First-principles data

| compound | space group | case | functional | result |
|---|---|---|---|---|
| Ba₂BS₆(001) surface | P2₁/c, No. 14 | top layer Ba, then S and S | r2SCAN+rVV10 | surface energy 0.45 J/m² |
| beta-Ga₂O₃ | - | O–S defect pair (Oᵢ–S_O) | HSE06 | binding energy (positive if they attract) (Fermi level at the conduction band's bottom) -0.19 eV; binding energy (positive if they attract) (between neutral defects) 1.45 eV |